DFT results

formula, symmetry, system, functional, calculated energy gap [eV]
rhombohedral CuInO₃, R3m, "(112̄0)-oriented surface, d_slab = 6.8 Å", HSE, 1.1
Ni₂Al₅, -, "slab cut parallel to the (001) plane, approx. thickness 10 Å, Ti instead of the outermost Al", BEEF-vdW, 0.0